Calculated properties

| Formula | Symmetry | Theory | Remark | net magnetic moment μ [Bohr magnetons per atom] |
|---|---|---|---|---|
| BaB2O4 | I422 | r²SCAN | - | 0.00 |
| KPb7Mo8O32 | P-4 | r²SCAN | - | 0.00 |
| ordered Cs1.5Na0.5PtTe3 | #12 | r²SCAN+rVV10 | - | 0.00 |
| Y2GaIrW2O12 | #7 | r²SCAN | - | 0.00 |
| ordered Cs0.5Na0.5Ca3GeAs | #10 | r²SCAN | - | 0.00 |
| Ti4C3N | #221 | PBEsol | - | 0.00 |
| SiB2O5 | #33 | r²SCAN | - | 0.00 |
| MgGa2SiP4 | Pmn21 | r²SCAN | - | 0.00 |
| LiZnGaS3 | #8 | r²SCAN+rVV10 | - | 0.00 |
| NiFe5O9 | #2 | r²SCAN+U | - | 0.40 |
| Ta2B | #87 | r²SCAN | - | 0.00 |
| ordered Rb0.5Na0.5CuTe | #164 | r²SCAN | - | 0.00 |
| ScHf6N9 | C2/m | r²SCAN | - | 0.00 |
| Ti5CN3 | R3m | r²SCAN | the magnetic order is undecided | 0.00 |
| Ba2CuAgAs2 | #51 | r²SCAN+rVV10 | - | 0.00 |
| Mg6ScHf5N12 | P2/m | LDA | - | 0.00 |